First-principles data

At the HSE06 level, In2GaAlP4 in P3m1 (at 2 gigapascals) shows a theoretical direct gap E_g,dir of 1.618 eV. At the HSE06 level, AlB2N3 in Imm2 (-1% (010) biaxial strain) shows a theoretical direct gap E_g,dir of 4.715 eV.